formula & case & method & remark & initial-state Ga 1s core-level shift (CLS) from the mean Ga binding energy in the defect-free film [eV] & initial-state contribution to the Ga 1s binding energy shift, referenced to the same atom with no defect present [eV] \\
\hline
amorphous Ga-Zn-O with Ga:Zn = 1:1 & Ga atom (bonded to 4 O; 3.83 Å from the defect) at an O vacancy holding one H (charge +1; as H on metal; the missing O was bonded to 1 Ga and 3 Zn; nearest metals Zn at 1.9 Å, Zn at 1.9 Å, Ga at 2.0 Å, Zn at 2.4 Å and Zn at 3.7 Å) & r²SCAN & not checked against measurements; a learned potential made the glass; without the cell's charged background, about 0.2 eV higher per unit of positive charge; with the core hole its sign may differ & -0.06 & 0.22 \\